| Formula | Symmetry | Case | Method | Maximum spin magnetic moment on a single atom [Bohr magnetons] |
|---|---|---|---|---|
| ScAu$_2$FeO$_4$ | C2/m | -0.5% equibiaxial strain in (001) | PBE0 | 4.204 |